Calculated properties

## interstitial H in amorphous In2O3 (in cells of 150 atoms), N = 150 atoms, sample 1
DD-PBE0 + transition-state theory with r²SCAN prefactors results
remark: a learned potential made the glass; the activation energy is too high, to judge by measurements on In-Ga-Zn oxides
activation energy for defect diffusion (charge +1, 100–400 °C): 1.21 eV
base-10 logarithm of the diffusivity prefactor D0 in cm²/s in the +1 charge state, 100–400 °C: -1.3

## α-Al2O3, germanium–fluorine defect pair (Ge_Al–F_O), ground-state configuration in each charge state
HSE06 results
remark: the pair may not be bound; not checked against measurements
ΔEf (q = +2, EF = E_VBM) at a hydrostatic volume change ΔV/V0 = -1.5%: 112 meV
ΔEf (q = +2, EF = E_VBM) at a hydrostatic volume change ΔV/V0 = +1.5%: -111 meV
E_form(ε_biax = -2%) − E_form(ε_biax = 0), (001) plane, q = +2, EF = EV: 343 meV
E_form(ε_biax = +2%) − E_form(ε_biax = 0), (001) plane, q = +2, EF = EV: 81 meV
strain-induced shift in formation energy for the lowest-energy defect orientation, uniaxial stress along [100], -1% strain, q = +2, EF = E_VBM: 40 meV
strain-induced shift in formation energy for the lowest-energy defect orientation, uniaxial stress along [100], +1% strain, q = +2, EF = E_VBM: -19 meV

## amorphous In-Zn oxide (In:Zn = 1:3), O atom (bonded to 1 In and 3 Zn; 2.69 Å from the defect) at an O vacancy holding one H (charge -1; as H on metal; the missing O was bonded to 2 In and 2 Zn; nearest metals Zn at 2.1 Å, In at 2.2 Å, In at 2.3 Å, Zn at 2.8 Å and Zn at 3.0 Å)
LAK on r²SCAN geometries results
remark: such values missed their lab check; a learned potential made the glass; it may ionize in a larger cell; metals trap two of the electrons, and in HSE06 such forms are almost never as stable as charge +1
¹⁷O quadrupolar coupling constant C_Q: -1.48 MHz

## amorphous In-Ga-Zn oxide (In:Ga:Zn = 1:1:4), Zn atom (neighbours O at 1.92, 1.94, 2.01 and 2.05 Å; nearest metal Zn at 2.90 Å), defect-free, quenched sample 5
r²SCAN ΔSCF results
remark: not checked against measurements; a learned potential made the glass
Zn 2p binding energy relative to the average for zinc in the defect-free film: -0.08 eV

## amorphous In-Ga-O with In:Ga = 1:2, O atom (bonded to 1 In and 2 Ga; 2.60 Å from the defect) at an O vacancy holding one H (charge -1; as H on metal; the missing O was bonded to 1 In and 3 Ga; nearest metals Ga at 1.4 Å, Ga at 2.0 Å, Ga at 2.3 Å, In at 3.1 Å and Ga at 3.3 Å)
r²SCAN results
remark: not checked against measurements; a learned potential made the glass; metals trap two of the electrons, and in HSE06 such forms are almost never as stable as charge +1; without the cell's charged background, about 0.2 eV higher per unit of positive charge; with the core hole its sign may differ
initial-state ΔBE(O 1s) vs. the O mean in the defect-free film: -0.61 eV
change in the atom's initial-state O 1s binding energy on introducing the defect: -0.42 eV

## m-HfO2, niobium–carbon defect pair (Nb_Hf–C_O), charge state 0, total spin 1/2, O site with CN = 4 (avg. O–Hf 2.20 Å), point group ≈ C1
DD-PBE0 on HSE06 geometries results
remark: this charge is never the stable one
total spin-up minus spin-down population of the C atoms: 0.69 electrons
total spin-up minus spin-down population of the Hf atoms: 0.10 electrons
total spin-up minus spin-down population of the Nb atoms: -0.01 electrons
total spin-up minus spin-down population of the O atoms: 0.22 electrons

## P21/c monoclinic phase of Hf0.5Zr0.5O2 with La dopants on 6.25% of cation sites and W co-dopants on 3.12%, fully relaxed Zr15Hf14La2WO64 supercell, one special quasi-random structure
r²SCAN results
average clamped static dielectric constant: 21.1
smallest principal value of εr^S (static): 16.9
intermediate principal static dielectric constant at constant strain: 21.8
highest principal static k value at fixed strain: 24.7

## orthorhombic intermetallic NiAl3 (Pnma), Fe3C type, c < a < b setting, sheared along [001] on (010) with all other stresses zero
r²SCAN results
deformation energy (17.5% strain in shear): 97.2 meV per atom
deformation energy (21% strain in shear): 125.6 meV per atom

## hcp Ru(0001) / N-terminated rocksalt TiN(111) (3 atomic planes) / hcp Ru(0001), bottom layer first, near-coincidence cell with 9, 7 and 9 surface unit cells, strain no more than 1.6%, twist angles between neighbouring crystals' close-packed directions θ1 = 19°, θ2 = 19°
r²SCAN results
remark: this method missed its lab check; an idealized interface
W_adh between the lower Ru slab and TiN: 3.19 J m-2

## rutile SnO2 (P42/mnm), Al on Sn's site, net spin 1 μB at charge 0 and 0 μB at charge -1
HSE06 results
trap level Et − Ev (0/1−): 0.76 eV
trap depth Ec − Et (0/1−): 2.10 eV

## cleavage of one Al–N(CH3)2 bond in adsorbed Al(N(CH3)2)3 to give Al(N(CH3)2)2* + N(CH3)2* on the Al-terminated RuAl(100) slab precovered by 11.2 F atoms per nm², cell cross-section 1.61 nm^2
optB88-vdW//rev-vdW-DF2 results
remark: the same calculation in rev-vdW-DF2 missed its lab check on clean surfaces' barriers; the layer rearranges into a higher form than its reference, and a lower one may exist; the barrier may be too high, as the path starts above the reactants' lowest state; the search may have missed a lower arrangement of the layer
ETS − EIS, with the adsorbed reactant as initial state: 1.24 eV

## diamond(111), with one H on each top C atom, ordered monolayer of the alkyne C6H10 (C-H* + R-C≡CH → C-CH=CHR*, R = butyl), 3.65 molecules per nm², 1 per cell
BEEF-vdW on rev-vdW-DF2 geometries results
remark: not checked against measurements
per-molecule reaction energy ΔEr (from the uncoated surface and gaseous reactant, ΔEr < 0 favorable): -1.12 eV

## rutile TiO2, palladium incorporated on the titanium sublattice, charge -2, spin 1, about D2h symmetry, nucleus: Ti with 6 O at 1.86 to 2.03 Å, 3.53 Å from the atom with the most spin, mean of 4 alike
HSE06 results
remark: not checked against measurements
CQ(⁴⁷Ti): 17.1 MHz
quadrupolar asymmetry parameter ηQ: 0.83

## orthorhombic Ta3N5, rhenium incorporated on the tantalum sublattice, Wyckoff position 8f, coordinated by 6 N at 2.09 Å on average, μ_Re − μ_Re(element) = 0 eV and μ_Ta − μ_Ta(element) = -1.68 eV
r²SCAN with HSE06 band edges results
remark: not checked against measurements
formation energy at the VBM for charge state +2: -0.33 eV
formation energy at the VBM for charge state +1: 1.05 eV
formation energy at the VBM for charge state 0: 2.72 eV
formation energy at the VBM for charge state -1: 4.72 eV
formation energy at the VBM for charge state -2: 6.90 eV
formation energy at the VBM for charge state -4: 11.94 eV

## α-quartz GeO2 (P3121), silicon–aluminum defect pair (Si_Ge–Al_Ge), charge +1, spin 1, about C1 symmetry, nucleus: Si with 4 O at 1.60 to 1.70 Å, part of the defect, 4.53 Å from the atom with the most spin
HSE06 results
remark: the isotropic part lacks core polarization
isotropic ²⁹Si hyperfine parameter A_iso: 14.3 MHz
axial spin-dipolar term b of the ²⁹Si A-tensor (A∥ = a_iso + 2b): -0.39 MHz

## zinc-blende GaAs (F-43m), As on Ga's site next to Te on As's site, charge 0, spin 1/2, about C3v symmetry, nucleus: As with 4 Ga at 2.45 to 2.46 Å, 6.15 Å from the atom with the most spin, mean of 6 alike
PBEsol on HSE06 geometries results
atomic spin population (Voronoi partitioning): 0.006 electrons